Computed values

HSE06 gives an O vacancy in amorphous Ga-Zn oxide (Ga:Zn = 1:2) (Fermi level at the conduction band minimum, against ½O2) (remark: a learned potential made the glass; not checked against measurements) an inter-sample standard deviation of the lowest formation energy plus the long-range migration barrier, charge state +2 of 0.15 eV.